Computed values

compound, system, functional, remark, transition-state energy (relative to the separated reactants) [eV], activation barrier (from the adsorbed state) [eV], "shift of the transition-state energy by the inhibitor (inhibited less uninhibited surface, each at its best site) [eV]"
amorphous SiO2 with 4.1 OH/nm², "reaction O-H* + HfCl4 → O-HfCl3* + HCl at a full inhibitor layer of butanoic acid (bound by nPrCOOH + OH* → C4H7O2* + H2O; 3.4 per nm²), less one molecule per cell,, 1.45 nm² cell", r²SCAN+rVV10, not checked against measurements; an unconfirmed saddle; one patch of a glass that a learned potential made; the slab has a lower form, -1.16, 0.68, -0.43